Calculated properties

According to PBE+D3(BJ), P2 Pb1 Sn1 [R3m] has a computed smallest direct gap of 0.729 eV.